First-principles data

formula; space group; functional; result
trigonal MnSrSeO₆; P312; HSE06; calculated band gap 4.07 eV
orthorhombic Ce₂SrO₄; Pnma; r2SCAN+U; "electrons per atom (filled shells, Ce 5d) 1.2; band centre from the valence band top (filled shells, Ce 5d) -4.86 eV; electrons per atom (filled shells, Ce 4f) 1.2; band centre from the valence band top (filled shells, Ce 4f) -0.69 eV; electrons per atom (filled shells, O 2p) 4.9; band centre from the valence band top (filled shells, O 2p) -4.31 eV"